[ωB97X-D3(BJ)] the gas-phase ligand exchange YCl3 + AlI3 → YCl2I + AlClI2: entropy of reaction at 298 K and 1 bar = 18.2 J/(mol K), ZPE contribution to the enthalpy of reaction = 0.6 kJ/mol
[ωB97X-D3(BJ)] gas-phase ligand-exchange reaction TiHCl3 + SiH4 → TiH2Cl2 + SiH3Cl: entropy of reaction at 298 K and 1 bar = 19.4 J/(mol K), ZPE contribution to the enthalpy of reaction = -2.1 kJ/mol
[ωB97X-D3(BJ)] the gas-phase protolysis MnCp2 + CH3SH → Mn(CH3S)Cp + CpH (remark: a ground state's spin is unsure): entropy of reaction at 298 K and 1 bar = 23.0 J/(mol K), ZPE contribution to the enthalpy of reaction = 7.1 kJ/mol
[ωB97X-D3(BJ)] the gas-phase ligand exchange Hf(N(CH3)2)3Cp + Zn(C2H5)2 → Hf(N(CH3)2)2(C2H5)Cp + Zn(N(CH3)2)(C2H5): entropy of reaction at 298 K and 1 bar = 6.1 J/(mol K), ZPE contribution to the enthalpy of reaction = -0.2 kJ/mol
[ωB97X-D3(BJ)] homogeneous gas reaction TiCl4 + SiHCl → Ti(SiHCl2)Cl3 (bond insertion): entropy of reaction at 298 K and 1 bar = -150.2 J/(mol K), ZPE contribution to the enthalpy of reaction = 9.5 kJ/mol
[ωB97X-D3(BJ)] homogeneous gas reaction in which MoBr4 oxidatively adds H2O to afford MoH(OH)Br4 (remark: a species has a lower, rearranged form; the path may end in a higher isomer of the product): entropy of reaction at 298 K and 1 bar = -153.7 J/(mol K), ZPE contribution to the enthalpy of reaction = 5.2 kJ/mol
[PBE0-D3(BJ)] the gas-phase reaction Ru(C5Me5)2 → Ru(C5Me5) + C5Me5 (remark: not checked against measurements): reaction entropy at 298 K and 1 bar = 242 J/(mol K)
[ωB97X-D3(BJ)] gas-phase ligand-exchange reaction MoO2Cl2 + In(CH3)3 → MoO2(CH3)Cl + In(CH3)2Cl: entropy of reaction at 298 K and 1 bar = -1.5 J/(mol K), ZPE contribution to the enthalpy of reaction = 2.3 kJ/mol
[ωB97X-D3(BJ)] gas-phase ligand-exchange reaction HfH2(CH3O)2 + AlH3 → HfH3(CH3O) + AlH2(CH3O): entropy of reaction at 298 K and 1 bar = 0.4 J/(mol K), ZPE contribution to the enthalpy of reaction = 2.7 kJ/mol
[ωB97X-D3(BJ)] gas-phase abstraction reaction of H atoms with VCl4 to give VCl3 and HCl: entropy of reaction at 298 K and 1 bar = 52.5 J/(mol K)
[ωB97X-D3(BJ)] gas-phase protolysis TaH3Cp2 + CH3CH2OH → TaH2(CH3CH2O)Cp2 + H2: entropy of reaction at 298 K and 1 bar = -45.0 J/(mol K), ZPE contribution to the enthalpy of reaction = -18.4 kJ/mol
[ωB97X-D3(BJ)] gas-phase ligand-exchange reaction CuI + SiCl4 → CuCl + SiCl3I: entropy of reaction at 298 K and 1 bar = 12.9 J/(mol K), ZPE contribution to the enthalpy of reaction = -1.3 kJ/mol
[ωB97X-D3(BJ)] formation of TaI4 and SiH3I from TaI5 and SiH3 via gas-phase abstraction: entropy of reaction at 298 K and 1 bar = 12.1 J/(mol K)
[ωB97X-D3(BJ)] gas-phase ligand-exchange reaction TaH2Br3 + SiH4 → TaH3Br2 + SiH3Br: entropy of reaction at 298 K and 1 bar = 27.7 J/(mol K), ZPE contribution to the enthalpy of reaction = -1.4 kJ/mol
[ωB97X-D3(BJ)] the gas-phase ligand exchange Ir(C2H4)2Cp + Al(CH3)3 → Ir(C2H4)2(CH3) + Al(CH3)2Cp: entropy of reaction at 298 K and 1 bar = 14.7 J/(mol K)
[PBE0-D3(BJ)] the gas-phase reaction Rh(Me-amd)(C2H4)2 + NH3 → Rh(NH2)(C2H4)2 + HMe-amd, Me-amd: N,N'-dimethylacetamidinato (remark: not checked against measurements): reaction entropy at 298 K and 1 bar = 35 J/(mol K)
[ωB97X-D3(BJ)] the gas-phase ligand exchange WH2Cl4 + SiH4 → WH3Cl3 + SiH3Cl: entropy of reaction at 298 K and 1 bar = 11.4 J/(mol K), ZPE contribution to the enthalpy of reaction = 5.8 kJ/mol
[ωB97X-D3(BJ)] gas-phase reaction Ru(cyclo[CHCHCHCHN])(EtCp) + Si(NH2)4 → Ru(cyclo[CHCHCHCHN])(NHSi(NH2)3) + EtCpH, second reactant: a molecular model of an amino group; surface modeled: silicon nitride; EtCpH: 1-ethylcyclopentadiene (remark: the new group bends back onto the metal, which a surface may not allow): entropy of reaction at 298 K and 1 bar = 28.8 J/(mol K), ZPE contribution to the enthalpy of reaction = -2.8 kJ/mol
[ωB97X-D3(BJ)] gas-phase protolysis Mo(CH2CHCH2)Cp(CO)2 + CH3CH(CH3)OH → Mo(CH3CH(CH3)O)Cp(CO)2 + CH3CHCH2: entropy of reaction at 298 K and 1 bar = 20.5 J/(mol K), ZPE contribution to the enthalpy of reaction = -6.2 kJ/mol
[ωB97X-D3(BJ)] gas-phase ligand exchange SiBr4 + Al(N(CH3)2)3 → SiBr3N(CH3)2 + Al(N(CH3)2)2Br: entropy of reaction at 298 K and 1 bar = 35.1 J/(mol K), ZPE contribution to the enthalpy of reaction = 3.0 kJ/mol
[ωB97X-D3(BJ)] gas-phase protolysis Pt(MeCp)(CH3)2(OH) + H2O → Pt(MeCp)(CH3)(OH)2 + CH4: entropy of reaction at 298 K and 1 bar = -19.8 J/(mol K), ZPE contribution to the enthalpy of reaction = 2.6 kJ/mol
[ωB97X-D3(BJ)] protonolysis reaction SnCl3I(g) + HI(g) → SnCl2I2(g) + HCl(g): entropy of reaction at 298 K and 1 bar = -1.1 J/(mol K), ZPE contribution to the enthalpy of reaction = 2.1 kJ/mol
[ωB97X-D3(BJ)] gas-phase ligand-exchange reaction SnHCl + AlH3 → SnH2 + AlH2Cl: entropy of reaction at 298 K and 1 bar = 1.6 J/(mol K), ZPE contribution to the enthalpy of reaction = -0.8 kJ/mol
[ωB97X-D3(BJ)] gas-phase ligand-exchange reaction InHF2 + AlH3 → InH2F + AlH2F: entropy of reaction at 298 K and 1 bar = 7.4 J/(mol K), ZPE contribution to the enthalpy of reaction = 2.3 kJ/mol
[ωB97X-D3(BJ)] gas-phase silylation Ni(CH2CHCH2)Cp + SiHCl3 → Ni(SiCl3)Cp + CH3CHCH2 (remark: a ground state's spin is unsure): entropy of reaction at 298 K and 1 bar = 47.3 J/(mol K), ZPE contribution to the enthalpy of reaction = 1.4 kJ/mol
[ωB97X-D3(BJ)] the gas-phase reaction MoOF4 + Si(OSiH3)3 → MoF4 + Si(O)(OSiH3)3, second reactant: a molecular model of an E′ centre, which is a threefold Si with an unpaired electron; surface modeled: silica (remark: the pair has a much lower bound form, so the molecule may stay on the site instead): entropy of reaction at 298 K and 1 bar = 39.6 J/(mol K), ZPE contribution to the enthalpy of reaction = -5.1 kJ/mol
[ωB97X-D3(BJ)] gas-phase protolysis Ni(tmeda)ClF + HF → Ni(tmeda)F2 + HCl, tmeda: tetramethylethylenediamine: entropy of reaction at 298 K and 1 bar = 3.0 J/(mol K), ZPE contribution to the enthalpy of reaction = -6.1 kJ/mol
[ωB97X-D3(BJ)] protonolysis reaction MoOCl4(g) + PH3(g) → MoO(PH2)Cl3(g) + HCl(g): entropy of reaction at 298 K and 1 bar = 0.5 J/(mol K), ZPE contribution to the enthalpy of reaction = 0.3 kJ/mol
[ωB97X-D3(BJ)] gas-phase abstraction reaction of Cl atoms with W(CH3)6 to give W(CH2)(CH3)5 and HCl (remark: a species has a lower, rearranged form): entropy of reaction at 298 K and 1 bar = 46.4 J/(mol K), ZPE contribution to the enthalpy of reaction = -19.9 kJ/mol
[ωB97X-D3(BJ)] gas-phase ligand-exchange reaction InH2F + AlH3 → InH3 + AlH2F: entropy of reaction at 298 K and 1 bar = -2.2 J/(mol K), ZPE contribution to the enthalpy of reaction = 0.4 kJ/mol
[ωB97X-D3(BJ)] protonolysis reaction MoI4(g) + N2H4(g) → Mo(NH2NH)I3(g) + HI(g): entropy of reaction at 298 K and 1 bar = 3.4 J/(mol K), ZPE contribution to the enthalpy of reaction = -13.3 kJ/mol
[ωB97X-D3(BJ)] protonolysis reaction SiCl4(g) + CH3CH2OH(g) → SiCl3OCH2CH3(g) + HCl(g): entropy of reaction at 298 K and 1 bar = -6.1 J/(mol K), ZPE contribution to the enthalpy of reaction = -9.2 kJ/mol